compound & symmetry & case & theory & bulk modulus K [GPa] \\
\hline
In4GaScAs6 & Pmm2, no. 25 & - & PET-OMAD-S (machine-learned potential) & 55 \\
MoCu3Te4 & P-43m, no. 215 & - & DFT-LDA & 40 \\
Nb6NiAg & Pm-3, no. 200 & - & r2SCAN meta-GGA & 181 \\
TiNbRh6Tl4 & Cmmm, no. 65 & - & PET-MAD-S 1.6 (machine-learned potential) & 135 \\
V2Ru & I4/mmm, no. 139 & - & PET-OMat-S (machine-learned potential) & 222 \\
InAl4BAs6 & P3m1, no. 156 & - & DFT (PBEsol) & 73 \\
InGaBi2 & P-4m2 & - & DFT (PBEsol) & 39 \\
GaAlAsSb & P3m1, no. 156 & - & PET-OMAD-S (machine-learned potential) & 54 \\
HfZrPtS3Se3 & Cm, no. 8 & - & PET-OMAD-S+D3(BJ) (machine-learned potential) & 50 \\
MgNbCo4Ga2 & P4/mmm, no. 123 & - & MACE-MPA-0 (machine-learned potential) & 149 \\
ZnInPTe & R3m & on the lattice of ZnInPSe & N12 & 92 \\
Pb6Mg4Se4TeS5 & Pm, no. 6 & - & PET-MAD-S 1.6 (machine-learned potential) & 50 \\
Hg2Cd2S2TeSe & P1, no. 1 & - & PET-OMAD-S (machine-learned potential) & 51 \\
Ti5Mo4Ni & P4/mmm, no. 123 & - & PET-OMat-S (machine-learned potential) & 162 \\
La2Au6Zn & P-3m1, no. 164 & - & PET-MAD-S 1.6 (machine-learned potential) & 93 \\
B2SbAs & P-4m2 & - & r2SCAN meta-GGA & 120 \\
YInOTe2 & P4/nmm & on the lattice of YInOSe2 & r2SCAN meta-GGA & 59 \\
CsGeSb & P63mc, no. 186 & on the lattice of CsSnSb & r2SCAN meta-GGA & 14 \\
Zn2HfZrN4 & P2/m & - & HSE06 hybrid DFT & 208 \\
Pb5STe4 & Imm2 & - & MACE-MPA-0 (machine-learned potential) & 34 \\
Ga3N2As & I-4m2 & - & PET-OMAD-S (machine-learned potential) & 123 \\
MgZrBi & P4/nmm, no. 129 & - & PET-OMat-S (machine-learned potential) & 66 \\
MnFeCoNi5 & Amm2, no. 38 & - & r2SCAN meta-GGA & 192 \\
Sc2PdAg & Fm-3m, no. 225 & - & r2SCAN meta-GGA & 105 \\